fluorinated α-Al2O3 (0001) surface with an F coverage of 10.2 nm⁻², ligand transfer F* + SiCl4 → Cl* + SiFCl3, which hands Cl to a top Al atom (originally bonded to 2 O and 2 F), simulation cell with a 1.37 nm² cross-section parallel to the surface by transition-state theory on ωB97M-V//r2SCAN+rVV10 (remark: r2SCAN+rVV10 missed its lab check on barriers; the starting site has a lower form) → common logarithm of the reaction frequency per free site in s⁻¹ at 150 °C, gas supplied at 1 Torr -1.2, common logarithm of the reaction frequency per free site in s⁻¹ at 250 °C, gas supplied at 1 Torr -0.8, common logarithm of the reaction frequency per free site in s⁻¹ at 350 °C, gas supplied at 1 Torr -0.5, common logarithm of the elementary-step rate constant in s⁻¹ at 150 °C, referenced to the adsorbed state 5.9, common logarithm of the elementary-step rate constant in s⁻¹ at 250 °C, referenced to the adsorbed state 7.0, common logarithm of the elementary-step rate constant in s⁻¹ at 350 °C, referenced to the adsorbed state 7.8
gaseous CoI3, name: cobalt triiodide by ωB97M-V//ωB97X-D3(BJ) → proportion of Co 3d character in the extra electron's orbital in the optimised anion structure 88 %, proportion of I 5p character in the extra electron's orbital in the optimised anion structure 12 %, √⟨r²⟩ of the excess-electron orbital at the anion's equilibrium structure 1.2 Å
vacancy-compensated Lu-doped Pca2₁ ZrO2, Lu on 18.8% of cation sites and vacancies on 4.69% of O sites, mechanically free, single Zr26Lu6O61 SQS, monodomain, long axis as 1, polarization as 3, sign of P taken from the fluorite reference by r²SCAN (remark: not checked against measurements; the polar phase is strongly distorted) → d31 2.6 pm/V, d32 -3.5 pm/V, d15 2.6 pm/V, d24 9.5 pm/V
gaseous GeMe3(CH2Ph) by PBE0-D3(BJ) → r_min(Ge–C), centre to ligand 1.949 Å, maximum Ge-C distance between the central atom and its ligands 1.976 Å, q(Ge) of the central atom, IAO 1.02 e, Q_Bader of the central Ge 1.60 e